Simulation summary

bare Mo(110), tetrakis(dimethylamido)molybdenum adsorbed on a full inhibitor layer of acetic acid (bound by AcOH → C2H3O* + O* + ½ H2; 3.9 per nm²), less one molecule per cell,, 1.54 nm² cell
functional: rev-vdW-DF2//r2SCAN+rVV10
remark: not checked against measurements; its electronic state is in doubt; the adsorbed precursor is ionized, so this holds only at about one per cell
molecular ΔE_ads (negative for binding): -1.44 eV

an extra Mo atom in hydrogenated amorphous silicon nitride (SiN:H) with 20% H, mean over cells' lowest sites
functional: PBEsol on r2SCAN geometries
remark: not checked against measurements; the glass is a bond-switching model; the guest binds to a flaw of the glass in some cells; charge or spin leaves the guest in some cells; inside a band
(4+/3+) thermodynamic transition level above the valence band edge: -0.44 eV

clean Mo(110) vs. amorphous SiO2 with 4.1 OH/nm², initial uptake of trimethylindium after the inhibitor aniline (100 Pa; a full layer wherever it stays), at 10 Pa precursor
functional: transition-state theory on optB88-vdW//r2SCAN+rVV10 (no better than guessing on published processes)
remark: r2SCAN+rVV10 missed its lab check on sticking probabilities; first steps on ideal surfaces, not a film's selectivity; one patch of a glass that a learned potential made; the slab has a lower form; this approach missed its lab check on selectivity
decadic logarithm of the uptake rate ratio r(Mo(110))/r(SiO2) at 150 °C: -13.1
decadic logarithm of the uptake rate ratio r(Mo(110))/r(SiO2) at 250 °C: -11.7
decadic logarithm of the uptake rate ratio r(Mo(110))/r(SiO2) at 350 °C: -10.5

amorphous In-Ga-Zn oxide (In:Ga:Zn = 2:1:1), O atom (bonded to 1 In, 1 Ga and 1 Zn; 3.36 Å from the defect) at an O vacancy (charge 0; the missing O was bonded to 1 Ga and 2 Zn; nearest metals Ga at 1.6 Å, Zn at 1.6 Å, Zn at 2.8 Å, Zn at 3.0 Å and Zn at 3.3 Å)
functional: LAK on r2SCAN geometries
remark: such values missed their lab check; a learned potential made the glass
¹⁷O quadrupolar coupling constant C_Q: -3.24 MHz

tetragonal rutile tin(IV) oxide, Mg substituting for Sn, charge +1, spin 3/2, about Cs symmetry, nucleus: Sn with 6 O at 2.00 to 2.18 Å, 2.18 Å from the atom with the most spin, mean of 2 alike
functional: DD-PBE0 on HSE06 geometries
remark: a lower, rearranged state exists; the ground state is unsure
net spin within the atom's Voronoi cell: -0.006 electrons

a free-standing (100) film of 6 cation layers cut from monoclinic (P21/c) HfO2, with 1 H2O taken up on each face per 27 Å² cell
functional: LDA on r2SCAN+rVV10 geometries
remark: the same calculation in r2SCAN+rVV10 missed its lab check
surface formation energy (mean of both faces, relative to the crystal and free H2O at 0 K): 0.7 J m-2
reaction energy per H2O taken up by the bare film (negative if exothermic): -2.262 eV

α-Al2O3 [R-3c], N on O's site next to a vacancy of O, in its lowest form at each charge
functional: DFT (r2SCAN)
remark: not checked against measurements
relaxation volume in charge state +1 with the Fermi level at the valence band maximum: 4.9 Å3
relaxation volume at charge +1, Fermi level at the bottom of the conduction band: 12.8 Å3
∂E^f/∂ε_biax, (001) plane, tensile ε > 0, q = +1, EF = VBM: -25 meV/%
strain sensitivity of the defect formation energy under [100] uniaxial tensile stress, signed minimum over orientations (q = +1, Fermi level at VBM): -48 meV/%
upper limit over orientations of the formation energy vs. tensile strain slope, uniaxial stress along [100], charge +1, Fermi energy at the valence band edge: 16 meV/%

indium gallium zinc oxide (InGaZnO4) [P2/m, No. 10], Ga self-interstitial, ordered-cation model, N↑ − N↓ equivalent to 1 μB at q = +2 and 0 μB at q = +1, q = +2 not in its lowest-energy configuration but a metastable one
functional: hybrid DFT (HSE06)
remark: one charge is never the lowest (negative U); the same atoms are lower as another defect; such energies were too low in their lab check
vertical photoionization energy for electron emission from charge state +1: 1.36 eV
vertical photoluminescence energy for hole capture at charge +1: 1.66 eV

elementary step Al(C2H5)2(CH3)* + * → Al(C2H5)2* + CH3* on Al-terminated Al3Ti(110)
functional: RPBE//rev-vdW-DF2
remark: this method puts whole depositions too far uphill
reaction energy with each species adsorbed separately: -0.34 eV

solid Ga(iPr-amd)2Cl, molecular solid, C2/c, 2 f.u. per primitive cell
functional: r2SCAN-D4//rev-vdW-DF2
remark: the same calculation in rev-vdW-DF2 missed its lab check on differences between like compounds
energy of sublimation in the static-lattice approximation: 131.5 kJ/mol
ΔH_subl at 298 K (est., static energy less 2RT): 126.5 kJ/mol
D4 vdW part of the vibrationless sublimation energy: 83.5 kJ/mol

CuTe2 [Pa-3], r2SCAN structure
functional: hybrid DFT (HSE06)
ρ₀λ product (constant mean free path approximation): 19.4 ×10⁻¹⁶ Ω m²

the aqueous cleavage of the Si-H bond of Si(SiH3)2(OH)-H (a cluster model of silicon) by HF2⁻, 3 further explicit waters, etchant at 1 mol/L, associative path
functional: ωB97M-V/SMD//B3LYP-D4
remark: this method missed its lab check; the change with temperature is unreliable
overall free-energy barrier ΔG‡ (80 °C, largest climb from the reactants or any earlier minimum): 61.4 kJ/mol
log₁₀(k_TST/s⁻¹) per bond (80 °C, [etchant] = 1 M): 3.8

fluorinated β-Ga2O3 (010) surface with an F coverage of 11.6 nm⁻², ligand transfer F* + AlCl(CH3)2 → CH3* + AlFCl(CH3), which hands CH3 to a top Ga atom (originally bonded to 3 F and 2 O; already with 1 CH3 in place of as many F), surface area of 1.37 nm² per cell
functional: ωB97M-V//r2SCAN+rVV10
remark: r2SCAN+rVV10 missed its lab check on barriers; a higher saddle may lie on the way; a lower path may exist; the barrier may be largely the molecule's release from another site; the surface is metastable, as it has a lower form
forward activation barrier starting from the adsorbed reactant: 1.95 eV
TS energy relative to separated reactants: -0.20 eV
activation energy of the reverse reaction, measured from the adsorbed products: 0.61 eV

reaction 4 CoAl(s) + Co(iPr-dad)2(g) → 4 AlN(s) + 5 Co(s) + 8 C(s) + 8 CH4(g), iPr-dad: 1,4-diisopropyl-1,4-diazabutadiene
functional: r2SCAN+rVV10//rev-vdW-DF2
remark: this method missed its lab check, putting depositions too far uphill
electronic energy change of the reaction, ΔE: -13.73 eV
ΔrG at 200 °C, pi = 1 bar for every gas: -18.50 eV
ΔrG at 300 °C, pi = 1 bar for every gas: -19.35 eV
ΔrG at 400 °C, pi = 1 bar for every gas: -20.18 eV

gas-phase dissociative electron attachment e⁻ + AsMe2(NCO) → AsMe2 + NCO⁻
functional: PBE0-D3(BJ)//ωB97X-D3(BJ)
remark: not checked against measurements
thermodynamic threshold (T = 0 K): 0.07 eV

aqueous conversion of [Co(H2PO4)(H2O)5]²⁺ (octahedral, singlet, ligand bound by 1 phosphoryl O, protonated at phosphoryl O ×2) to [Co(H3PO4)(OH)(H2O)4]²⁺ (octahedral, quintet, ligand bound by 1 phosphoryl O, protonated at phosphoryl O ×3), balanced by liquid water; ligand, in any protonation state: phosphate
functional: ωB97M-V/SMD//B3LYP-D4 with no outer waters
remark: not checked against measurements
standard free energy change ΔG° at 25 °C: 39.4 kJ/mol

diamond cubic elemental silicon [Fd-3m, No. 227], Cd substitutional, charge -1, spin 1/2, about Cs symmetry, nucleus: Si with 4 Si at 2.36 Å, 3.72 Å from the atom with the most spin, mean of 2 alike
functional: DD-PBE0 on HSE06 geometries
remark: sensitive to the k-mesh
net spin within the atom's Voronoi cell: 0.034 electrons

aqueous conversion of [Ta(C2H3O2)(OH)5]⁻ (octahedral, singlet, ligand bound by 1 carboxyl O) to [TaO(C2H3O2)(OH)3]⁻ (octahedral, singlet, ligand bound by 2 carboxyl O), balanced by liquid water; ligand, in any protonation state: acetate
functional: r2SCAN-D4/SMD//B3LYP-D4 with no outer waters
remark: not checked against measurements
standard free energy change ΔG° at 25 °C: -1.2 kJ/mol

palladium mercury selenide Pd5HgSe [P4/mmm, No. 123], DFT-r2SCAN optimised crystal structure
functional: DFT (r2SCAN)
Sharvin conductance per unit area through the (001) plane: 0.267 ×10¹⁵ S/m²
Sharvin conductance per unit area through the (100) plane: 0.275 ×10¹⁵ S/m²
Sharvin conductance per unit area through the (110) plane: 0.285 ×10¹⁵ S/m²
Sharvin conductance per unit area through the (101) plane: 0.287 ×10¹⁵ S/m²
Sharvin conductance per unit area through the (111) plane: 0.285 ×10¹⁵ S/m²

bixbyite diindium trioxide [Ia-3, No. 206], vacant In site neighboring Sn substituting for In, charge -1, spin 1/2, on the In site with 6 O at a mean 2.18 Å and the In site with 6 O at a mean 2.19 Å, about C1 symmetry, nucleus: O with 3 In at 2.10 to 2.13 Å, 3.04 Å from the atom with the most spin
functional: hybrid DFT (HSE06)
remark: this charge is never the stable one
isotropic hyperfine parameter a for ¹⁷O: -9.65 MHz
¹⁷O anisotropic hfi parameter (A∥ − a)/2: -6.73 MHz
nuclear quadrupole coupling constant of ¹⁷O: 3.05 MHz
EFG asymmetry parameter η: 0.31
net spin within the atom's Voronoi cell: 0.038 electrons
l = 0 projected spin population in the atom's PAW sphere: 0.002 electrons

amorphous oxide with a metal composition of In:Ga:Zn = 5:1:3, O atom (neighbours Zn at 1.97 Å (which has 4 O), In at 2.11 Å (5 O), In at 2.16 Å (6 O), In at 2.52 Å (6 O)), quenched structure 1, no defects, broadening of 1 eV, energy axis shifted so the ZnO peak matches experiment
functional: LAK with a full core hole on r2SCAN geometries
remark: such values missed their lab check; a learned potential made the glass
O K-edge absorption onset at a cross section of 0.25 Mb: 531.59 eV
center of mass of the O K-edge XAS spectrum between 528 and 548 eV: 538.22 eV
O K-edge XANES peak energy (peak 1 of 3): 533.2 eV
O K-edge XAS peak position (peak 2 of 3): 535.5 eV
E_peak (O K-edge absorption, peak 3 of 3): 545.9 eV

hydroxylated monoclinic ZrO2(-111), with 4.5 bridging OH per nm², reaction O-H* + Zr(NMe2)4 → O-Zr(NMe2)3* + HNMe2 (Zr(NMe2)4 = tetrakis(dimethylamido)zirconium) at a full inhibitor layer of (dimethylamino)trimethylsilane (bound by SiMe3(NMe2) + H* → SiC3H9* + C2H7N; 3.0 per nm²), less one molecule per cell,, 1.33 nm² cell, gas at 10 Pa
functional: transition-state theory on HSE06-D3(BJ)//r2SCAN+rVV10
remark: not checked against measurements; a higher saddle may lie on the way; an unconfirmed saddle; with estimated vibrations
base-10 logarithm of the per-site net rate in s⁻¹ at 150 °C, assuming no competing reactions: 3.2
base-10 logarithm of the per-site net rate in s⁻¹ at 250 °C, assuming no competing reactions: 1.4
base-10 logarithm of the per-site net rate in s⁻¹ at 350 °C, assuming no competing reactions: 0.2

aqueous SiF3-OSi(OH)F2 + F⁻ reaction (Si–O cleavage, SiO2 cluster model), 3 added explicit waters, c(etchant) = 1 mol/L, along the associative path
functional: PBE0-D3(BJ)/SMD//B3LYP-D4
remark: this method missed its lab check
overall free-energy barrier ΔG‡ (25 °C, largest climb from the reactants or any earlier minimum): 48.3 kJ/mol
log₁₀(k_TST/s⁻¹) per bond (25 °C, [etchant] = 1 M): 4.3

the reaction CoCl* → Co* + Cl* on Si-terminated CoSi2(111) precovered with 16.1 Si per nm², 1.12 nm² cell
functional: RPBE//rev-vdW-DF2
forward activation barrier from the adsorbed reactant: 0.37 eV
reverse activation energy relative to the separately adsorbed products: 0.33 eV
ΔΔE_TS (covered − clean, each vs. gas phase): 0.17 eV

aluminium (Al) [Fm-3m, No. 225], [11-2] shear on (111) at fixed hydrostatic p = 4 GPa, other σij relaxed, σ and ε taken with respect to the unsheared state at p
functional: DFT (r2SCAN)
ΔH_strain at 1.4% shear strain: 0.5 meV atom⁻¹
ΔH_strain at 3.5% shear strain: 2.8 meV atom⁻¹
ΔH_strain at 7% shear strain: 10.7 meV atom⁻¹
ΔH_strain at 10.5% shear strain: 22.6 meV atom⁻¹
ΔH_strain at 14% shear strain: 36.7 meV atom⁻¹

gas-phase reaction MgCl(OtBu) → MgCl + OtBu
functional: PBE0-D3(BJ)
remark: not checked against measurements
bond strength as the dissociation enthalpy at T = 298 K: 372.2 kJ/mol
ΔrS(298 K, 1 bar): 160 J/(mol K)

α-cristobalite SiO2(101) with 4.9 single silanols per nm², band of the torsion of OH bonded to Si (2 modes per cell) at the reacting site before the step Hf-O-H* + SiCl4 → Hf-O-SiCl3* + HCl (earlier: HfCl4 binds at O-H and loses Cl as HCl, then H2O replaces the grafted group's Cl with OH, releasing HCl (three times)), 1.6 nm² cell
functional: r2SCAN+rVV10
remark: not checked against measurements
out-of-plane IR intensity per cell: 26 km/mol

O3(ads) on clean Cu(100), coverage 0.99 per nm², reacted: split into O (on Cu) and O2 (on Cu), 1 O-O bond opened
functional: rev-vdW-DF2
remark: the same calculation in r2SCAN+rVV10 missed its lab check; other products may be lower
adsorption energy of the reacted state relative to the gas-phase molecule (negative if exothermic): -4.85 eV

AlCl3 adsorbed on the clean La2O3(0001) surface of the hexagonal phase, molecular adsorbate, areal density 0.83 nm⁻²
functional: HSE06-D3//r2SCAN+rVV10
remark: not checked against measurements; counts from the monomer, though the vapour can be largely dimers
binding energy to the surface (negative if bound): -3.94 eV

the gas-phase dissociative electron attachment e⁻ + SbO2F → SbOF + O⁻
functional: r2SCAN-D4//ωB97X-D3(BJ)
remark: not checked against measurements
thermodynamic threshold (T = 0 K): 0.75 eV

extra Zn atom in phosphosilicate glass with one P to eight Si, EF = (E_VBM + E_CBM)/2
functional: HSE06 on r2SCAN geometries
remark: not checked against measurements; the glass is a bond-switching model; no lower charge was tried
ground-state charge state: 0.00 e

free pair of neutral ruthenium and iodine atoms, lowest electronic state found, relative to the separated-atom limit
functional: scalar-relativistic Hartree-Fock
remark: not checked against measurements
interatomic potential at 0.35 Å: 8856.2 eV
interatomic potential at 0.4 Å: 6114.6 eV
interatomic potential at 0.45 Å: 4421.5 eV
interatomic potential at 0.5 Å: 3295.3 eV
interatomic potential at 0.6 Å: 1888.5 eV
interatomic potential at 0.7 Å: 1092.2 eV